Computed values

PBEsol run on ReNi5Al in No. 123 finished: density of electronic states g(E) within roughly 0.4 eV on either side of the Fermi level = 0.888 states/eV per atom, Hill-averaged shear modulus G_H = 64.04 GPa, aggregate Young's modulus Y (VRH) = 171.8 GPa, elastic stiffness coefficient c11 = 255.2 GPa, elastic stiffness coefficient c12 = 190.1 GPa, elastic stiffness coefficient c13 = 140.6 GPa
r2SCAN run on MgPt2 in No. 62 finished: density of electronic states g(E) within roughly 0.4 eV on either side of the Fermi level = 0.407 states/eV per atom
PBEsol run on Hf2NbNi4Ge4 in Immm finished: density of electronic states g(E) within roughly 0.4 eV on either side of the Fermi level = 0.500 states/eV per atom, Hill-averaged shear modulus G_H = 88.58 GPa, aggregate Young's modulus Y (VRH) = 228.9 GPa, Poisson's ratio ν_H in the Hill approximation = 0.292, aggregate compressional wave velocity V_P = 5.402 km/s, isotropic aggregate V_S = 2.928 km/s
PBEsol run on La8Bi2Te4SeS in C2/m finished: density of electronic states g(E) within roughly 0.4 eV on either side of the Fermi level = 0.547 states/eV per atom, Hill-averaged shear modulus G_H = 30.56 GPa, aggregate Young's modulus Y (VRH) = 78.89 GPa, Poisson's ratio ν_H in the Hill approximation = 0.291, aggregate compressional wave velocity V_P = 3.831 km/s, isotropic aggregate V_S = 2.081 km/s
HSEsol run on Co2NiIr2Al5 in No. 2, P-1 ordered phase (remark: doubtful: a missing or small moment may come from starting with too little spin, or none) finished: density of electronic states g(E) within roughly 0.4 eV on either side of the Fermi level = 0.271 states/eV per atom
PBEsol run on La4Zn4SiGe3 in No. 5 finished: density of electronic states g(E) within roughly 0.4 eV on either side of the Fermi level = 0.553 states/eV per atom, Hill-averaged shear modulus G_H = 56.25 GPa, aggregate Young's modulus Y (VRH) = 136.4 GPa, Poisson's ratio ν_H in the Hill approximation = 0.212, aggregate compressional wave velocity V_P = 4.811 km/s, isotropic aggregate V_S = 2.907 km/s
HSEsol run on RuCo2CuRh2Al6 in Pmm2 finished: density of electronic states g(E) within roughly 0.4 eV on either side of the Fermi level = 0.245 states/eV per atom
GFN1-xTB (tight binding) run on MgTi2O4 in No. 63, +3% (001) biaxial strain finished: density of electronic states g(E) within roughly 0.4 eV on either side of the Fermi level = 1.029 states/eV per atom, energy relative to the unstrained structure = 11.17 meV/atom, ⟨σ_∥⟩ (tension positive) = 6.380 GPa